At the harmonic transition-state theory on r2SCAN+rVV10//rev-vdW-DF2 level, the formation of surface-bound EtCp and one O adatom from the adsorbed ring species cyclo[C(CH2CH3)(O)CHCHCHCH] on Ni(111) (remark: the same calculation in rev-vdW-DF2 missed its lab check on barriers) shows a decadic logarithm of the forward rate coefficient in s⁻¹ at 200 °C of 9.3, a decadic logarithm of the forward rate coefficient in s⁻¹ at 300 °C of 10.0, a decadic logarithm of the forward rate coefficient in s⁻¹ at 400 °C of 10.5 and a lg(k_rev/s⁻¹) at 300 °C, site-normalised, unit coverages of 0.9.